Calculated properties

According to RPBE on r2SCAN geometries, K incorporated on the Nb sublattice in niobium disilicide in P6222, No. 180 (remark: not checked against measurements) has a K impurity formation energy, referenced to bulk K and bulk Nb of 7.17 eV. At the ωB97M-V/SMD//B3LYP-D4 with no outer waters level, the aqueous [Ba(C2HO4)(H2O)7]⁺ ion (tricapped trigonal prismatic, singlet, ligand bound by 2 carboxyl O, protonated at carboxyl O; ligand, in any protonation state: oxalate) shows a smallest Ba–O_carboxyl WBI of 0.04, a maximum Ba–O(carboxyl) Wiberg bond index (WBI) of 0.05, a lowest Ba–H2O bond order (Wiberg) of 0.03 and a largest Ba–O(water) Wiberg bond index of 0.04. At the r2SCAN with half a core hole level, an O atom (neighbours Ga at 1.84 Å (which has 4 O), In at 2.16 Å (4 O), In at 2.19 Å (6 O), In at 2.44 Å (6 O); 2.66 Å from the defect) at an O vacancy (charge +2; the missing O was bonded to 2 In, 1 Ga and 1 Zn; nearest metals Zn at 2.3 Å, Ga at 2.3 Å, In at 2.4 Å, In at 2.4 Å and Zn at 3.7 Å) in amorphous phase of InGaZnO4 (3 K/ps quench) (smeared by 1 eV, energy axis anchored to the peak position measured for ZnO) (remark: not checked against measurements; a learned potential made the glass) shows a X-ray absorption cross-section σ at O K-edge peak 1 of 3 of 1.14 Mb, an O K-edge absorption cross section at the 2nd of 3 peaks of 0.93 Mb and an O K-edge NEXAFS cross section at the 3rd of 3 maxima of 0.50 Mb. At the r2SCAN+rVV10 level, Au_5/CoSi2(111) (bare, Si-Co-Si-terminated) (putative global minimum, unreacted with the surface) (remark: this method missed its lab check; a larger cell may hold a lower, longer shape) shows an energy gain per atom on clustering of isolated adatoms (positive if clustering is favorable) of -0.33 eV, a binding energy of one atom to the rest of the adsorbed cluster, relative to an isolated adatom (positive if bound) of -0.32 eV, a formation energy per metal atom (reference: bulk metal) of -0.01 eV, an average energy per atom needed to remove all atoms of the cluster from the surface to vacuum as free atoms of 3.83 eV and a fragmentation energy into adsorbed clusters of 3 and 2 atoms of 0.05 eV. At the r2SCAN+rVV10 level, a single Bi adatom at an A step (with a square microfacet) of Al(111) shows a total-energy difference, adatom at the base of the step minus adatom on the terrace of -0.383 eV. According to LAK on r2SCAN geometries, an O atom (bonded to 2 In and 2 Zn; 3.69 Å from the defect) at interstitial H (charge +1; as a hydroxyl; nearest metals Zn at 2.4 Å, Zn at 2.5 Å, In at 2.6 Å, In at 2.7 Å and In at 2.7 Å) in amorphous In-Zn oxide (In:Zn = 1:3) (remark: such values missed their lab check; a learned potential made the glass) has a NQCC C_Q for ¹⁷O of 2.79 MHz. At the LAK on r2SCAN geometries level, rutile GeO2 (P42/mnm) doped with Zr on 4.17% of the Ge sites (1.5×10²¹ cm⁻³) (periodically doped with neutral impurities, r2SCAN cell parameters from before doping, excluding SOC) (remark: the same calculation in HSE06 missed its lab check) shows a calculated doping-induced change in the separation of the host-like conduction and valence band edges of 0.240 eV. At the r²SCAN level, a complex of Ag incorporated on the Zn sublattice and In incorporated on the Zn sublattice in wurtzite zinc(II) oxide (lowest-energy configuration for each charge state) (remark: not checked against measurements) shows a relaxation volume at charge +1, Fermi level at the top of the valence band of 15.2 Å³, a relaxation volume of the defect with charge +1, electron chemical potential at the CBM of 16.8 Å³, a biaxial strain coefficient of the formation energy ((001) plane, tensile strain positive) in charge state +1, Fermi energy at the valence-band maximum of -197 meV/%, a strain derivative of the defect formation energy for uniaxial stress along [100] (tensile strain positive), charge state +1, E_F at the VBM, minimum over defect orientations of -84 meV/% and a max ∂E_form/∂ε for [100] uniaxial stress, tension positive, maximum taken over orientations, charge state q = +1, ε_F = VBM of -32 meV/%. At the r2SCAN+rVV10 level, the reaction AlMe2(OiPr) → AlMe(OiPr)* + Me* (dissociative adsorption) on clean tantalum (110) surface (surface supercell of 1.23 nm²) (remark: this method missed its lab check on barriers; a barrierless path may exist; a lower path may exist; the saddle may be that of another motion) shows an activation barrier relative to the adsorbed state of 0.07 eV, a relative energy of the transition state (zero = separated reactants) of -2.92 eV and a reverse barrier of 0.77 eV. At the BEEF-vdW on rescaled rev-vdW-DF2 geometries level, O migration toward the Si/Ti-terminated (210) face of TiSi from just beneath it (axes b < c < a, 1.0 O atoms/nm², from its most stable site up to 2.15 Å deep to that on the surface) (remark: not checked against measurements; a host atom moved far off its site) shows an overall activation barrier E_a (not ZPE-corrected) of 0.54 eV. At the HSE06 level, a complex of Ti incorporated on the Hf sublattice and the H interstitial in hafnium dioxide in Pca21, No. 29 (charge 0, spin 1/2, about C1 symmetry, nucleus: H with 1 O at 0.97 Å, 1 Ti at 2.30 Å and 1 Hf at 2.43 Å, part of the defect, 2.3 Å from the atom with the most spin) (remark: the electron may be partly the host's own) shows an isotropic component of the ¹H hyperfine tensor of 4.25 MHz, a ¹H anisotropic hyperfine constant b (A∥ = a + 2b) of 6.92 MHz, a spin density integrated over the atom's Voronoi cell of 0.011 electrons and an atomic s spin population ρ_s (PAW sphere) of 0.001 electrons. At the binary-encounter-Bethe (BEB) theory on G0W0 levels//ωB97X-D3(BJ) level, gaseous BrCl (name: bromine monochloride) (remark: not checked against measurements) shows a total electron-impact ionization cross section at 12 eV of 0.250 Å², a total electron-impact ionization cross section at 15 eV of 1.19 Å², a total electron-impact ionization cross section at 20 eV of 3.15 Å², a total electron-impact ionization cross section at 30 eV of 5.57 Å², a total electron-impact ionization cross section at 50 eV of 7.35 Å² and a total electron-impact ionization cross section at 70 eV of 7.55 Å². At the r2SCAN+rVV10 level, a free-standing (101) film of 6 cation layers cut from tetragonal (P42/nmc) ZrO2 (indexed on a 3.6 × 3.6 × 5.2 Å cell, with 2 H2O taken up on each face, doped with 1 Ti for Zr per 45 Å² cell, dopants in the middle layers) (remark: not checked against measurements; sensitive to the arrangement of H; the k-mesh can miss a band edge) shows a mean ionization potential (IP) of the top and bottom surfaces of 6.87 eV, an electron affinity averaged over both surfaces of 3.13 eV and a calculated energy gap (counting any surface states) of 3.74 eV. At the r2SCAN molecular dynamics level, the recoil ejection of O from the surface of bare anatase TiO2(101) (25° off-normal (outward) kick at a random open azimuth to the topmost O with 2 O-Ti bonds to the surface, 9.531 eV, one trajectory, 1.16 nm² cell, 0 K) shows a normal translational energy E_n of O at time 6.16 fs of 5.55 eV, a normal translational energy E_n of O at time 12.83 fs of 2.96 eV, a normal translational energy E_n of O at time 23.12 fs of 1.69 eV, a normal translational energy E_n of O at time 34.39 fs of 0.99 eV and a normal translational energy E_n of O at time 51.13 fs of 0.58 eV. According to r2SCAN on HSE06 geometries, Cd incorporated on the Si sublattice in 4H-silicon carbide in P63mc, No. 186 (4H polytype, charge -1, spin 1/2, on the hexagonal site of Si, about C1 symmetry, nucleus: Cd with 4 C at 2.13 to 2.22 Å, part of the defect, 2.22 Å from the atom with the most spin) (remark: the isotropic part lacks core polarization) has a Fermi contact coupling constant of ¹¹¹Cd of 246 MHz and a ¹¹¹Cd dipolar hyperfine constant A_dip (A∥ = A_iso + 2A_dip) of -73.7 MHz. According to optB88-vdW//rev-vdW-DF2, HCOOH(ads) → COOH(ads) + H(ads) on Mo(321) at an I precoverage of 5.4 nm⁻² (A = 1.11 nm²) (remark: not checked against measurements; the layer rearranges into a higher form than its reference, and a lower one may exist) has a surface reaction energy ΔE, each adsorbate in its own cell of -0.54 eV.